PBEsol on HSE06 geometries gives the As_{N} defect in wurtzite gallium(III) nitride (#186) (charge +1, spin 1/2, about C1 symmetry, nucleus: Ga with 3 N at 1.91 to 1.93 Å and 1 As at 2.31 Å, 2.31 Å from the atom with the most spin) a ⁶⁹Ga quadrupole coupling constant of 22.4 MHz and an integrated spin magnetization in the atom's Voronoi volume of 0.024 electrons.